DFT results

O vacancy next to 2 substitutional N on 2 neighboring O sites, near the interface of amorphous Al2O3 on amorphous InGa3Zn2O8, 0.3 Å into the amorphous InGa3Zn2O8 from interface 1 | HISS (remark: one site in one model; the defect moves or rebonds away from this site; includes a wider rearrangement of the stack; the same calculation in HSE06 missed its lab check) | E(+4/+3) − E_V, with E_V of amorphous InGa3Zn2O8 2.33 eV